[r²SCAN] monoclinic Ga5C4 (space group P2_1/c, #14): net spin moment = 0.00 μB per atom
[r2SCAN+U+rVV10] monoclinic BiNi2TiO6 (space group C2/m, #12): net spin moment = 0.06 μB per atom
[r²SCAN] monoclinic KCN (space group C2, #5): net spin moment = 0.00 μB per atom
[r²SCAN] Ni2VSi (space group P63/mmc): net spin moment = 0.00 μB per atom
[r²SCAN] rhombohedral Pt3AlO2 (space group R-3m, #166) (remark: the magnetic order is undecided): net spin moment = 0.07 μB per atom
[r²SCAN] trigonal Hf2Ti2VMn6Si (space group P-3m1, #164): net spin moment = 0.69 μB per atom
[r²SCAN] orthorhombic Ti2Si5 (space group Pmmn, #59): net spin moment = 0.00 μB per atom
[r2SCAN+rVV10] monoclinic CoGa2Se3 (space group P2_1/m, #11): net spin moment = 0.00 μB per atom
[r²SCAN] trigonal Ga2RuO6 (space group P321, #150): net spin moment = 0.01 μB per atom
[r2SCAN+rVV10] HgBeO2 (space group P21): net spin moment = 0.00 μB per atom
[r2SCAN+rVV10] triclinic LaAg3SnO5 (space group P-1, #2): net spin moment = 0.00 μB per atom
[r2SCAN+rVV10] trigonal InSnSiSb (space group P3, #143): net spin moment = 0.00 μB per atom